DFT results

C16H20Cl2CuN8O6 (P-1, triclinic)
functional: r2SCAN+rVV10
volume: 9.2 Å³/atom

ditantalum nitride (P-31m, trigonal)
functional: r2SCAN
reflectance (450 nm): 48 %
reflectance (550 nm): 53 %
reflectance (633 nm): 52 %
reflectance (650 nm): 53 %

C8H11N4NaO8 (P-1, triclinic)
functional: r2SCAN+rVV10
electrons per atom (filled shells, H 1s): 0.5
band centre from the valence band top (filled shells, H 1s): -7.19 eV

Y3RuO6 (R-3)
functional: r2SCAN
shear modulus: 81.4 GPa
Young's modulus: 211 GPa
Poisson ratio: 0.30
density: 5.92 g/cm³
hydrostatic bulk modulus: 168 GPa
universal anisotropy index: 0.23

CaMg5P4 (calcium magnesium phosphide) (P-3m1, trigonal)
functional: r2SCAN
shear modulus: 36.6 GPa
Young's modulus: 92.0 GPa
Poisson ratio: 0.26
density: 2.31 g/cm³
hydrostatic bulk modulus: 63.0 GPa
universal anisotropy index: 0.66

Ir6Zn5Ge (iridium zinc germanide) (Cmmm, orthorhombic)
functional: r2SCAN
remark: metallic, and in good metals electrons carry most of the heat
bulk over shear modulus: 2.35
longitudinal sound speed: 4.83 km/s
transverse sound speed: 2.52 km/s
mean sound speed: 2.82 km/s
Debye temperature: 351 K
minimum lattice thermal conductivity: 0.96 W/(m K)

Mn3NiRh2As3 (Amm2)
functional: r2SCAN
nearest neighbours (Ni–As): 2.37 Å
nearest neighbours (Rh–As): 2.46 Å
nearest neighbours (Mn–As): 2.60 Å

thallium(III) bromide (C2/m, monoclinic)
functional: r2SCAN+rVV10 shifted to the HSE06 gap
calculated onset above band gap: 0.16 eV
onset of direct absorption at 10 per μm: 2.92 eV
direct absorption at 589 nm: 0.00 per μm
efficiency of an ideal solar cell 0.5 μm thick by direct absorption: 11.5 %